LDA (VWN) predicts that Si substituting for In in CsCl-type RhIn (Pm-3m) (12.5% Si) has a density of states within about 0.4 eV of the Fermi energy of 0.593 states/eV per atom.
r2SCAN+SOC predicts that Sr8Cu7Pd (P-6m2) (far pair) has a density of states within about 0.4 eV of the Fermi energy of 0.567 states/eV per atom.
PBEsol gives FeIr3Zn2 (Cmmm) a density of states within about 0.4 eV of the Fermi energy of 0.643 states/eV per atom, a spin polarization near the Fermi level of 26.45 % and a maximum local spin moment of 3.018 μ_B.
HSE06 predicts that B-site Se in Sc2TiRh5B2 (P4/mbm) (1/8 substitution) has a density of states within about 0.4 eV of the Fermi energy of 0.215 states/eV per atom.
AM05 gives MgFeC2O6 (R-3) a density of states within about 0.4 eV of the Fermi energy of 0.398 states/eV per atom, a spin polarization near the Fermi level of -100 % and a maximum local spin moment of 3.584 μ_B.
HSEsol predicts that Ta3Sn (Pm-3n) has a density of states within about 0.4 eV of the Fermi energy of 0.796 states/eV per atom.
HSE06 predicts that Al-site Sn in Zr5AlSb3 (P6_3/mcm) (1/4 substitution) has a density of states within about 0.4 eV of the Fermi energy of 0.368 states/eV per atom.
PBEsol predicts that UMo6S8 (R-3) has a density of states within about 0.4 eV of the Fermi energy of 0.521 states/eV per atom, a spin polarization near the Fermi level of 76.96 % and a maximum local spin moment of 1.950 μ_B.